At the PBE level, Se substituting for I in KO4I (space group I41/a) (1 in 4) shows a net spin magnetic moment per cell of 1 μB and a maximum local spin moment of 0.145 μB.

At the PBE level, a neutral Li interstitial in WMoSe2Te2 (space group P-6m2) (24-atom cell) (remark: doubtful) shows a net spin magnetic moment per cell of 0.246 μB and a maximum local spin moment of 0.070 μB.